DFT results

Compound	Space group	Case	Functional	Remark	Result
IrPt$_2$Sc$_4$Zn	R-3m	-	r2SCAN meta-GGA	-	density of states within about 0.4 eV of the Fermi energy 0.508 states/eV per atom
AlMnV$_4$	P4/mmm	-	r²SCAN+rVV10	-	volume 12.9 Å3/atom
SiC	R3m	sheet, 3 layers	rVV10	-	mean nearest-neighbour distance 1.790 angstrom; thickness t measured between outermost atomic centres 7.138 angstrom; average layer-to-layer distance 3.566 angstrom
Ge$_8$S$_3$Se$_5$	Cm	-	HSE06 hybrid DFT	doubtful: it includes the strain energy of another functional's geometry	formation enthalpy -0.16 eV/atom
Au$_4$GaSc$_2$Zn	R-3m	(11-20) face, 4.6 Å film	r2SCAN meta-GGA	-	E$_{vac}$ − E$_F$ 4.14 eV
Au$_3$In$_3$Pd$_2$	P31m	-	optB88-vdW	-	density of states within about 0.4 eV of the Fermi energy 0.252 states/eV per atom
BFe$_6$GaIn	P-6	-	GGA-PBEsol	-	formation enthalpy -0.06 eV/atom
Cd3S2Se	P63mc	(10-10) surface, 7.3 Å film	GGA-PBEsol	-	E$_{vac}$ − E$_{VBM}$ 5.74 eV